Calculated properties

Task: estimate the DFT (r2SCAN) result for Cu3Au-type Cu₃Pt(311) surface (t_film = 4.4 Å).
Answer: density of states within about 0.2 eV of the Fermi level 0.384 states/eV per atom

Q: What does DFT (r2SCAN) give for a (10-10) film of Nb4V2C3 (about 9 Å thick ({11-20} on the underlying hexagonal axes))?
A: The density of states within about 0.2 eV of the Fermi level is 0.593 states/eV per atom.

Q: What does DFT (LDA) give for Al₂NiTi(110) surface [P4/mmm, No. 123] (t_film = 4.0 Å)?
A: The density of states within about 0.2 eV of the Fermi level is 0.717 states/eV per atom, the spin polarisation near the Fermi level is -17.02 % and the largest spin moment on one atom is 0.568 μB.

Task: estimate the DFT-PBEsol result for Bi₃Mn₂ [R-3c, No. 167].
Answer: density of states within about 0.2 eV of the Fermi level 0.809 states/eV per atom, spin polarisation near the Fermi level -28.11 %, shear modulus (Hill average) 24.21 GPa, Young's modulus (Hill average) 61.90 GPa, elastic constant C11 68.23 GPa and elastic constant C12 32.63 GPa